Computed values

| Crystal | Space group | Method | Result |
|---|---|---|---|
| Ga5AgS8 | P-42m, tetragonal | DFT-HSE06 | volume 22.2 Å³/atom |
| Mg3ReH7 | P63/mmc | DFT-r2SCAN | theoretical least direct gap 3.04 eV |